Simulation summary

In5GaN6 (R3), Vac_{N}[0] defect (site 3 of 4), 24-atom cell / DFT-PBEsol / computed width of the largest electronic gap close to E_F 0.712 eV / computed energy gap between occupied and unoccupied states 0.000 eV
TaNb5As2P4 (P1), As_{Nb}[0] defect (site 3 of 5), 48-atom cell, from the pure elements / MS0 (remark: doubtful: it includes the strain energy of another functional's geometry) / ΔE_f 4.01 eV